Computed values

| Formula | Space group | Functional | Average volume per atom [Å³/atom] |
|---|---|---|---|
| BaAgCuTiSe4 | I-4 | r2SCAN | 26.1 |